inverse spinel Mg2TiO4 (space group Imma) | r2SCAN | volume 10.7 Å^3/atom
B₅C₂ (space group Aea2, orthorhombic) | r2SCAN | volume 7.0 Å^3/atom
Cs₄Cu₅Al₃F₂₄ (space group C2/m, monoclinic) | r²SCAN+U | volume 14.5 Å^3/atom
half-Heusler ZrNiSi | r2SCAN | volume 16.2 Å^3/atom